Calculated properties

Calculations on Sb(Se) in c-sodium tetraselenophosphate (1 in every 16 substituted) with SevenNet-l3i5 (machine-learned potential) yield a substitution energy of 1.5 eV.
Calculations on Se substituting for Te (site 1 of 3) in Cd2Hg2STe3 (space group Pmm2) (1 in 12) with PBEsol+D3(BJ) (remark: doubtful: it includes the strain energy of another functional's geometry) yield a substitution energy of -0.3 eV.
With HSE06, we obtain for Sn substituting for Al in purple plague (AuAl2) (space group Fm-3m) (1 in 16) (remark: doubtful: it includes the strain energy of another functional's geometry) a substitution energy of 0.8 eV.
Calculations on Ag(Al) (next to 8 Al and 4 Ti) in r-Al2Ti (1 in every 16 substituted) with PBEsol yield a substitution energy of 0.4 eV.